{"compound": "HCO adsorbed on Ir(111) precovered with 5.8 CH per nm²", "system": "1.03 nm² cell", "method": "optB88-vdW//rev-vdW-DF2", "remark": "the same calculation in rev-vdW-DF2 missed its lab check on clean surfaces", "ΔE_f (vs. CH4(g), H2O(g), H2(g)) [eV]": 1.42, "shift in adsorption energy vs. the clean surface (positive if weaker) [eV]": 0.32}
{"compound": "AlHCl(ads) on Co(0001)", "method": "optB88-vdW//rev-vdW-DF2", "remark": "the same calculation in rev-vdW-DF2 missed its lab check", "E_form (ref. Al(s), HCl(g)) [eV]": -2.15}
{"compound": "Al(acac)(CH3) fragment (acac = acetylacetonate) on the Al/Co-terminated CoAl(110) surface", "system": "acac: acetylacetonate", "method": "RPBE//rev-vdW-DF2", "remark": "the same calculation in rev-vdW-DF2 missed its lab check; the program warned about an electronic state", "ΔE_form (ref. Al(s), CH4(g), H2O(g), H2(g)) [eV]": 5.09}
{"compound": "cyclo[CH(O)CHCHCHCHCH]* on Ru(10-15)", "method": "optB88-vdW//rev-vdW-DF2", "remark": "the same calculation in rev-vdW-DF2 missed its lab check", "ΔE_f (vs. H2O(g), CH4(g), H2(g)) [eV]": 4.47}
{"compound": "N_O in low-density a-InGaZnO4 (5.24 g/cm³)", "system": "site: O, original coordination: 2 Ga (1.81, 1.86 Å) + 1 Zn (2.00 Å), Fermi level: CBM, reference states: ½N2 and ½O2", "method": "DD-PBE0", "remark": "a learned potential made the glass; not checked against measurements, and a related check on crystals missed; one site in one model", "formation energy of the defect in the -1 charge state [eV]": 3.96}
{"compound": "MoCl2 adsorbed on Mo/N-terminated β-Mo2N(001)", "method": "RPBE//rev-vdW-DF2", "remark": "the same calculation in rev-vdW-DF2 missed its lab check", "formation energy w.r.t. Mo(s) + HCl(g) + H2(g) [eV]": -1.73}
{"compound": "CH3CCHCCH2* on Al/Rh-terminated RhAl(110)", "method": "r2SCAN+rVV10//rev-vdW-DF2", "remark": "the same calculation in rev-vdW-DF2 missed its lab check", "formation energy relative to CH4(g) and H2(g) [eV]": 5.44}
{"compound": "SiH2OH surface species on a Mo3Si(110) slab with silicon termination", "method": "optB88-vdW//rev-vdW-DF2", "remark": "the same calculation in rev-vdW-DF2 missed its lab check", "ΔE_f (vs. H2O(g), SiH4(g), H2(g)) [eV]": -1.78}